First-principles data

| formula | case | method | remark | net Mo growth per cycle (200 °C) [atoms/nm²] | net Mo growth per cycle (300 °C) [atoms/nm²] | net Mo growth per cycle (400 °C) [atoms/nm²] |
|---|---|---|---|---|---|---|
| thermal ALD Mo on Mo(110), pulse sequence MoO<sub>2</sub>Cl<sub>2</sub> → NH<sub>3</sub> → H<sub>2</sub> | doses: 10 Pa for 2 s then 100 Pa for 10 s then 100 Pa for 10 s, with 5 s purges | a mean-field microkinetic model on r2SCAN+rVV10//rev-vdW-DF2 (worse than guessing on published processes) | this model missed its lab check; saturation is unsure, as dense layers rebuild the surface; no growth of Mo, with solid MoN favoured; that may be false, as this functional puts deposition too far uphill | 0.00 | 0.00 | 0.00 |